First-principles data

MnPdNi6 (P4/mmm, no. 123) by LDA -> near-Fermi-level density of states (DOS, window half-width ≈ 0.2 eV) 1.643 states/eV per atom, spin polarisation of the electronic states near the Fermi level -18.12 %, largest local magnetic moment (spin contribution) 2.664 μ_B
Pb4SSe2Te (R3m, no. 160) by PET-OMat-S (machine-learned potential) -> formation energy -0.52 eV atom⁻¹